Computed values

Within PBEsol, monoclinic zirconium niobium nitride Zr$_{4}$Nb$_{3}$N$_{7}$ (C2/m, no. 12) is found to have a V/N of 11.3 A^3/atom.